{"compound": "CdPb4STe4", "space_group": "R3m, #160", "method": "PET-OMat-S (machine-learned potential)", "shear modulus (Hill average) [GPa]": 7.32, "Young's modulus (Hill average) [GPa]": 20.64, "elastic constant C11 [GPa]": 49.52, "elastic constant C12 [GPa]": 37.76, "elastic constant C13 [GPa]": 29.27, "elastic constant C33 [GPa]": 50.46}
{"compound": "MgSr2NSb", "space_group": "P4/mmm, #123", "method": "DFT (PBEsol)", "shear modulus (Hill average) [GPa]": 44.18, "Young's modulus (Hill average) [GPa]": 105.5, "highest zone-centre vibration of the computed cell [cm⁻¹]": 441.8, "Poisson's ratio (Hill average)": 0.194, "longitudinal speed of sound in a polycrystal [km/s]": 4.965, "transverse speed of sound in a polycrystal [km/s]": 3.060}
{"compound": "Fr2Rb2CuAg3Te4", "space_group": "Cm", "method": "PET-MAD-S 1.6 (machine-learned potential)", "shear modulus (Hill average) [GPa]": 12.53, "Young's modulus (Hill average) [GPa]": 32.17, "highest zone-centre vibration of the computed cell [cm⁻¹]": 155.7, "energy of mixing from FrRbAg2Te2 and FrRbCu2Te2 in the P-3m1 structure [meV/atom]": 10.03, "Poisson's ratio (Hill average)": 0.283, "longitudinal speed of sound in a polycrystal [km/s]": 2.671}
{"compound": "Ni2IrRu3", "space_group": "P3m1, #156", "method": "PET-OMat-S (machine-learned potential)", "shear modulus (Hill average) [GPa]": 126.2, "Young's modulus (Hill average) [GPa]": 326.0, "elastic constant C11 [GPa]": 464.7, "elastic constant C12 [GPa]": 172.0, "elastic constant C13 [GPa]": 154.6, "elastic constant C33 [GPa]": 459.6}
{"compound": "Nb4TaZrN6", "space_group": "P-6m2, #187", "method": "PET-MAD-S 1.6 (machine-learned potential)", "shear modulus (Hill average) [GPa]": 179.9, "Young's modulus (Hill average) [GPa]": 433.1, "elastic constant C11 [GPa]": 486.1, "elastic constant C12 [GPa]": 161.2, "elastic constant C13 [GPa]": 82.92, "elastic constant C33 [GPa]": 564.1}
{"compound": "SiO2", "space_group": "C2221", "system": "at 2 GPa", "method": "PET-OMAD-S (machine-learned potential)", "shear modulus (Hill average) [GPa]": 31.87, "Young's modulus (Hill average) [GPa]": 71.08, "Poisson's ratio (Hill average)": 0.115, "longitudinal speed of sound in a polycrystal [km/s]": 5.532, "transverse speed of sound in a polycrystal [km/s]": 3.648, "elastic Debye temperature [K]": 494.6, "measured": "SiO2 (amorphous) at ambient pressure: Poisson's ratio 0.17 (glass), transverse speed of sound 3.76 km/s; SiO2 (amorphous, glass) at ambient pressure: shear modulus 31 GPa; SiO2 (amorphous, vitreous silica) at ambient pressure: Young's modulus 75 GPa; SiO2 (quartz, P3121) at ambient pressure: longitudinal speed of sound 5.9 km/s, Debye temperature 586 K (single crystal)"}
{"compound": "Ti4AuSiN2", "space_group": "P-6m2", "method": "PET-OMat-S (machine-learned potential)", "shear modulus (Hill average) [GPa]": 86.28, "Young's modulus (Hill average) [GPa]": 221.4, "elastic constant C11 [GPa]": 265.1, "elastic constant C12 [GPa]": 106.4, "elastic constant C13 [GPa]": 118.7, "elastic constant C33 [GPa]": 323.9}
{"compound": "ZnLiSbO4", "space_group": "I-4, #82", "method": "SevenNet-l3i5+D3(BJ) (machine-learned potential)", "shear modulus (Hill average) [GPa]": 12.99, "Young's modulus (Hill average) [GPa]": 35.55, "elastic constant C11 [GPa]": 43.16, "elastic constant C12 [GPa]": 39.95, "elastic constant C13 [GPa]": 52.72, "elastic constant C33 [GPa]": 94.85}
{"compound": "Al3ScB8", "space_group": "P6/mmm, #191", "method": "PET-OMAD-S (machine-learned potential)", "shear modulus (Hill average) [GPa]": 120.8, "Young's modulus (Hill average) [GPa]": 296.3, "elastic constant C11 [GPa]": 517.4, "elastic constant C12 [GPa]": 95.41, "elastic constant C13 [GPa]": 10.85, "elastic constant C33 [GPa]": 391.0}
{"compound": "GaLaOSeS", "space_group": "P21/m, #11", "method": "DFT (PBEsol)", "shear modulus (Hill average) [GPa]": 37.86, "Young's modulus (Hill average) [GPa]": 98.10, "highest zone-centre vibration of the computed cell [cm⁻¹]": 661.5, "energy of mixing from LaGaOS2 and LaGaOSe2 in the Pbcm structure [meV/atom]": 7.715, "Poisson's ratio (Hill average)": 0.296, "longitudinal speed of sound in a polycrystal [km/s]": 4.696}
{"compound": "TlLiSSe", "space_group": "I212121, #24", "method": "MACE-MPA-0 (machine-learned potential)", "shear modulus (Hill average) [GPa]": 12.94, "Young's modulus (Hill average) [GPa]": 33.51, "Poisson's ratio (Hill average)": 0.295, "longitudinal speed of sound in a polycrystal [km/s]": 2.958, "transverse speed of sound in a polycrystal [km/s]": 1.594, "elastic Debye temperature [K]": 178.2}
{"compound": "Al5TaTi2", "space_group": "Pmmm, #47", "method": "PET-OMAD-S (machine-learned potential)", "shear modulus (Hill average) [GPa]": 76.59, "Young's modulus (Hill average) [GPa]": 188.8, "Poisson's ratio (Hill average)": 0.232, "longitudinal speed of sound in a polycrystal [km/s]": 6.355, "transverse speed of sound in a polycrystal [km/s]": 3.752, "elastic Debye temperature [K]": 494.2}